{"formula": "amorphous SiO2 surface with 4.1 OH groups per nm²", "case": "band of the Si-O stretch of OH bonded to Si (mixed with the motion of the slab's own bonds; the lower in wavenumber of 2 such; 4 modes per cell) at the reacting site before the step O-H* + SiMe2(NMe2)2 → O-SiMe(NMe2)2* + CH4, 1.5 nm² cell", "xc": "GGA-PBEsol", "remark": "one small patch, and a learned potential made the glass", "⟨d⟩ of the stretching bonds [Å]": 1.632}